First-principles data

We ran r2SCAN meta-GGA on an a-SiO2/largely crystalline HfO2 stack with a dipole layer of 75% Ta/25% Dy oxide (remark: a learned potential made the glass) and found that its V_t shift is -0.129 V, its added stack thickness Δt is 3.138 Å and its formation energy per cation from the crystalline oxide is 0.031 eV.

When an a-SiO2/largely crystalline HfO2 stack with a dipole layer of 50% Lu/50% Ti oxide is calculated with r2SCAN meta-GGA (remark: a learned potential made the glass), the V_t shift is -0.128 V, the added stack thickness Δt is 2.427 Å and the formation energy per cation from the crystalline oxide is 0.122 eV.